An O atom (bonded to 4 Zn; 3.09 Å from the defect) at an O vacancy holding one H (charge +1; as H on metal; the missing O was bonded to 1 In and 2 Zn; nearest metals Zn at 1.8 Å, In at 2.2 Å, Zn at 2.3 Å, In at 2.8 Å and Ga at 3.1 Å) in amorphous InGaZnO4 (cooled at 270 K/ps) was studied in HSE06 on r2SCAN geometries (remark: such values missed their lab check; a learned potential made the glass; includes a lasting rearrangement of the glass), where its quadrupole coupling C_Q of ¹⁷O equals 4.21 MHz.